compound & system & theory & remark & log10 of the forward rate constant from the adsorbed state (s⁻¹) at 250 °C & log10 of the gross forward rate per site in s⁻¹ at 250 °C, not corrected for the reverse reaction \\
\hline
amorphous HfO2 with 6.7 OH per nm² & reaction Hf(NEtMe)4 → HfC12H32N4(H)* (in which the surface's O-H bond parts, with what it took from the surface in brackets; Hf(NEtMe)4 = tetrakis(ethylmethylamido)hafnium) at a full inhibitor layer of bis(dimethylamino)dimethylsilane (bound by SiMe2(NMe2)2 + H* → SiC4H12N* + C2H7N; 1.7 per nm²), 1.19 nm² cell, gas at 10 Pa & transition-state theory on HSE06-D3(BJ)//r²SCAN+rVV10 & not checked against measurements; one patch of a glass that a learned potential made; with estimated vibrations & 6.2 & -0.3 \\